crystal, case, method, closest O-Au separation at the solute atom [Å], Q_Bader(O solute) [e], V_Voronoi of the O solute [Å3]
O at the fcc Au Σ5 (210)[001] symmetric tilt GB, "most favorable segregation site, 1 solute per 0.76 nm²", r2SCAN, 2.15, -0.87, 14.6